Calculated properties

With PBEsol, we obtain for InBN₂ (space group P-4m2) a bulk modulus B of 219 GPa.